Calculated properties

Within PET-OMat-S (machine-learned potential), a neutral Sb interstitial in Sr2YRh4Sb3 (space group P-4m2) (30-atom cell, from the pure elements) is found to have a formation energy of 0.88 eV.

Within HSE06, the (100) surface of orthorhombic tungsten vanadium oxide (WVO4) (space group Pmn2_1) (film thickness 7.0 Å) (remark: doubtful) is found to have a computed band gap of 0.66 eV.

Within r2SCAN, tetragonal Cu-Al compound CuAl7 (space group P4/mmm) is found to have a lattice constant a of 3.943 Å and a lattice constant c of 7.865 Å.

A (001)-oriented film of Co-Pt compound Co2Pt (thickness ≈ 11 Å, Rh substituted for the outermost Co) was studied in HISS, where its computed band gap equals 0.00 eV.